HSE06+SOC gives electrons as charge carriers in ringwoodite (magnesium orthosilicate) a Seebeck coefficient at 600 K and a carrier concentration of 1e+18 cm⁻³ of -465 μV K⁻¹, a Seebeck coefficient at 600 K and a carrier concentration of 1e+19 cm⁻³ of -270 μV K⁻¹ and a Seebeck coefficient at 600 K and a carrier concentration of 1e+20 cm⁻³ of -104 μV K⁻¹.